MnZn2InN (space group P4/mmm)
functional: r2SCAN
magnetic moment per atom: 0.72 μB per atom

MgMnTeO6 (space group P312), at 8 GPa
functional: LDA
remark: not the ground state
magnetic moment per atom: 0.33 μB per atom

ZrMnPt2 (space group P4/mmm)
functional: PBEsol
magnetic moment per atom: 0.72 μB per atom

tetragonal Co3Ni (space group P4/mmm)
functional: rMS-RPBEl
magnetic moment per atom: 1.49 μB per atom

tetragonal Gd3Se2F4 (space group I4/mmm)
functional: PBEsol
magnetic moment per atom: 2.25 μB per atom

monoclinic Y2CoIr2Pd (space group C2/m)
functional: PBEsol
remark: not the ground state
magnetic moment per atom: 0.22 μB per atom

orthorhombic BaPrAlO4 (space group Fmm2)
functional: r2SCAN
remark: doubtful: the cell isn't fully relaxed
magnetic moment per atom: 0.29 μB per atom

orthorhombic Mn3Co2PtNi2 (space group Fmm2), under biaxial strain of -2.4% in the (001) plane
functional: r2SCAN
remark: doubtful: it relaxed to a cell whose proportions differ from the given one's by over 8%
magnetic moment per atom: 0.00 μB per atom

hexagonal Cu6CoNi (space group P-6m2)
functional: SCAN
magnetic moment per atom: 0.27 μB per atom

orthorhombic MoSnTe4 (space group Cmc21)
functional: rev-vdW-DF2
magnetic moment per atom: 0.10 μB per atom

Mo2IrO6 (space group P-3m1), at 2.5 GPa
functional: SCAN
remark: not the ground state
magnetic moment per atom: 0.44 μB per atom

cubic HfPdCoGa (space group F-43m)
functional: PBEsol
magnetic moment per atom: 0.08 μB per atom

rhombohedral TmTlTe2 (space group R-3m)
functional: optB86b-vdW+U+SOC
remark: not the ground state; doubtful: the run may have ended in a false, metastable or unconverged electronic or spin state
magnetic moment per atom: 0.44 μB per atom

monoclinic Au5CoCu4Bi2 (space group Cm), in the unit cell of Ni5CoCu4Bi2
functional: r2SCAN
remark: doubtful: it relaxed to a cell whose proportions differ from the given one's by over 8%
magnetic moment per atom: 0.13 μB per atom

tetragonal CoPd4Zn (space group P4/mmm), at 12 GPa
functional: LDA
magnetic moment per atom: 0.44 μB per atom

Gd4BiSbN4 (space group P4/mmm)
functional: HISS
magnetic moment per atom: 2.43 μB per atom